Calculated properties

aqueous-phase Si–Br bond cleavage by H2O in a SiH2(SiH3)–Br cluster representing silicon after halogen etching, associative reaction in pure water with 3 more waters included explicitly by LC-ωPBE-D3(BJ)/SMD//B3LYP-D4 (remark: this method missed its lab check; in ωB97M-V/SMD it lies below a neighboring minimum, so is no barrier from that side) => Gibbs free energy ΔG at 25 °C of the second transition state, in which the Si–Br bond breaks and H is transferred, referenced to infinitely separated reactants 8.0 kJ mol⁻¹
Mo-O bond breaking by F⁻(aq) in MoO3 modeled as a MoO2(OH)-OMoO2OH cluster, with 3 extra explicit water molecules and 1 M etchant, route where the new group first attaches to the metal by r²SCAN-D4/SMD//B3LYP-D4 (remark: this method missed its lab check; the vibrations don't confirm a saddle; includes the metal's uptake of water; the metal may hold too few waters; forms with a further bridge, which can be much lower, were left out) => ΔG‡(TS2) with respect to the separated reactants for Mo–O bond scission at 25 °C -26.4 kJ mol⁻¹
oxidative attack of aqueous HO2⁻ on the Si–H bond of Si(OH)2F-H, stepwise oxidation mechanism, 3 additional explicit waters, etchant concentration 1 mol/L by ωB97M-V/SMD//B3LYP-D4 (remark: this method missed its lab check; probably too high, as this functional overestimates saddles with a long O-O bond) => ΔG‡ of TS2 measured from the separated reactants at 25 °C (H–O formation with Si–H and O–O scission) 44.1 kJ mol⁻¹
aqueous reaction of water with the SiGe model cluster GeH3-SiH3 that breaks the Ge–Si bond, 3 additional explicit water molecules, pure water, direct pathway without an adduct by PBE0-D3(BJ)/SMD//B3LYP-D4 (remark: this method missed its lab check; in ωB97M-V/SMD it lies below a neighboring minimum, so is no barrier from that side) => ΔG(TS2, 2 H transfers) vs. separated reactants at 25 °C 169.1 kJ mol⁻¹